DFT (r2SCAN) run on a-Al2O3 between two TaN(001) contacts (4.8 extra O/nm²), O atom (bonded to 3 Al at 1.81 to 1.86 Å; 5.1 Å into the amorphous Al2O3 from the electrode's outer plane) in a stack (remark: one small model of the interface; the stack has a lower, rebuilt form) finished: Bader charge of O (ground state) = -1.72 e, gain of electrons on the atom with a core hole (in the bands within about 1 eV of the Fermi level) = 0.00
one-shot HSE06 on r²SCAN+rVV10 orbitals and geometries run on unsupported (11-20) nanosheet of 16 cation layers taken from the wurtzite polymorph of GaN (P6_3mc), nothing adsorbed on either face (remark: not checked against measurements) finished: surface energy (mean of both faces) = 1.9 J/m², energy relative to the bulk wurtzite (P63mc) phase = 209.1 meV per cation